| Crystal | Symmetry | System | Functional | Remark | Result | measured |
|---|---|---|---|---|---|---|
| rhombohedral Nb3WC4 | No. 166 | Mo(W) defect, 1 of 4 replaced | BEEF-vdW | - | energy of substitution -0.20 eV | - |
| La6Ag5Al | - | (010)-oriented film, approximately 8 Å thick, {110} in cubic notation, with gold replacing the outermost silver | DFT (PBEsol) | - | density of states within about 0.2 eV of the Fermi energy 0.934 states/eV per atom | - |
| cubic Cs2RbScF6 | No. 225 | - | HSE06 hybrid DFT | - | computed band gap Eg 8.65 eV | - |
| cubic RhNiCuZn | No. 216 | - | DFT (PBEsol) | - | density of states within about 0.2 eV of the Fermi energy 1.383 states/eV per atom; average electron speed at the Fermi level 2.070 10⁵ m/s; G_VRH 45.54 GPa; E_Hill 126.8 GPa; elastic constant C11 205.5 GPa; elastic constant C12 191.0 GPa | - |
| CdPSe2S | C2/m | sheet, 2 layers | DFT-LDA | - | hole effective mass (harmonic mean over directions) 0.541 m_0 | - |
| tetragonal CdSnAs2 | No. 115 | - | r2SCAN meta-GGA | - | a 4.276 angstrom; cell parameter along the c axis 6.205 angstrom; calculated density 5.577 g/cm3; ⟨dNN⟩ 2.639 angstrom; average nearest-neighbor distance around As (CN = 4) 2.641 angstrom | CdSnAs2 (chalcopyrite, I-42d): density 5.72 g/cm³ |
| hexagonal Ag2CO3 | No. 174 | - | DD-r²SCANH | - | computed largest gap near EF 2.873 eV; computed E_gap (HOMO-LUMO) 2.873 eV | Ag2CO3 (monoclinic, P21/m): band gap 2.5 eV |
| tetragonal Ta3Nb4N7 | No. 139 | - | PET-OMAD-S (machine-learned potential) | - | elastic constant C44 94.09 GPa; νH 0.307 | - |
| Ca2Pt3NiSi4 | P-4m2 | neutral Si interstitial, 30-atom cell, from the pure elements | HSE06 hybrid DFT | doubtful: it includes the strain energy of another functional's geometry | defect formation enthalpy ΔHf 1.16 eV | - |
| tetragonal Ti2Ta5 | No. 139 | Vac(Ta)⁰ defect (next to 13 Ta and 1 Ti), 35-atom simulation cell, Ta-rich chemical potentials | HSE06 hybrid DFT | doubtful: it includes the strain energy of another functional's geometry | defect formation enthalpy ΔHf 2.05 eV | - |
| Ru2CuAl3 | P4/nmm | (100) surface, 8.5 Å film | r2SCAN meta-GGA | - | specific surface energy 1.97 J/m² | - |
| hexagonal YNi6Ge6 (10-11) | No. 191 | 7.7 Å thick | HSE06 hybrid DFT | - | WF 4.66 eV | - |
| rhombohedral RhAl3S6 (11-20) | No. 148 | 9.0 Å thick | DFT (PBEsol) | - | specific surface energy 0.76 J/m² | - |
| tetragonal TiRuZn | No. 107 | Vac(Ru)⁰ defect, periodic cell with 27 atoms | HSE06 hybrid DFT | - | computed largest gap near EF 0.328 eV; computed E_gap (HOMO-LUMO) 0.328 eV | - |
| rhombohedral Li2YO6I (11-20) | No. 148 | 10.3 Å thick | DFT-LDA | - | EA 5.33 eV | - |
| monoclinic La2AgF8 (010) | No. 12 | 16.9 Å thick | r2SCAN meta-GGA | - | computed band gap Eg 0.00 eV | - |
| ZrSbSe | Immm | (100) surface, 3.8 Å film | r2SCAN meta-GGA | - | specific surface energy 0.85 J/m² | - |
| Mg5In2Sn2 | - | (001)-oriented film, film thickness ~12 Å, plane indexed on the ordered lattice, Cd replacing the outermost In atoms | r2SCAN meta-GGA | doubtful | density of states within about 0.2 eV of the Fermi energy 0.293 states/eV per atom | - |
| hexagonal Cs2AgAuTe2 (11-20) | No. 187 | 4.7 Å thick | DFT-LDA | - | ionization energy 3.60 eV | - |
| rhombohedral SrTa3O6 | No. 160 | Vac(Sr)⁰ defect, pure-element reservoirs, 50-atom supercell | HSE06 hybrid DFT | doubtful: it includes the strain energy of another functional's geometry | defect formation enthalpy ΔHf -3.62 eV | - |
| ZrTa2Nb3 | P4/mmm | (110) surface, 9.3 Å film | HSE06 hybrid DFT | - | computed band gap Eg 0.00 eV | - |
| ZrNb2WN4 | P3m1 | - | DFT (PBEsol) | - | elastic constant C33 564.3 GPa; elastic constant C44 165.0 GPa; νH 0.276; polycrystalline P-wave velocity 7.428 km/s; transverse acoustic velocity vT in polycrystalline form 4.132 km/s; θD from elastic constants 623.7 K | - |
| orthorhombic Sc4AsSb3 | No. 65 | H(i)⁰ defect, periodic cell with 32 atoms | r²SCAN+D3(BJ)-ATM | doubtful: the average over energy may be far from the value at the Fermi level itself, and can even change the other way | density of states within about 0.4 eV of the Fermi energy 0.183 states/eV per atom | - |
| Zr2In3 | P4/m | - | r2SCAN meta-GGA | - | calculated density 7.896 g/cm3; ⟨dNN⟩ 2.993 angstrom; a 7.031 angstrom; cell parameter along the c axis 4.483 angstrom; average nearest-neighbor distance around Zr (CN = 12) 3.159 angstrom | - |